DFT results

| Crystal | Space group | Functional | Remark | Theoretical bandgap [eV] | experiment |
|---|---|---|---|---|---|
| orthorhombic ZnTa<sub>2</sub>O<sub>6</sub> | Pbcn | r2SCANh | - | 4.43 | band gap = 4.36 eV |
| Cs2PbSnBi2 | Pnma | HSE | - | 1.14 | - |
| orthorhombic Li<sub>13</sub>I<sub>17</sub> | Fmm2 | HSE | - | 2.58 | - |
| monoclinic Cu<sub>3</sub>Ge<sub>18</sub>O<sub>32</sub> | Cm | r²SCAN | - | 0.00 | - |
| zinc-blende AlAs | F-43m | HSE | - | 2.10 | band gap = 2.16 eV (cubic, indirect) |
| tetragonal ScAl<sub>7</sub>P<sub>8</sub> | P-4m2 | r2SCANh | - | 2.18 | - |
| rhombohedral Ga<sub>4</sub>BiSb<sub>3</sub> | R3m | r²SCAN | - | 0.00 | - |
| Na2ThBr6 | Pnnm | HSE | - | 5.36 | - |
| tetragonal MgGeAs<sub>2</sub> | P-4m2 | HSE | - | 0.26 | - |
| Mg2Pt3O8 | R-3m | DD-r2SCANH with spin-orbit coupling | - | 3.92 | - |
| tetragonal Mg<sub>3</sub>Bi<sub>2</sub> | P4<sub>2</sub>/nmc | HSE | without spin-orbit coupling | 0.58 | Mg3Bi2 (amorphous): optical gap = 0.26 eV (film, 85 K, as deposited, unannealed, optical absorption) |
| Mg3Zn5O8 | P3m1 | HSE | - | 2.87 | - |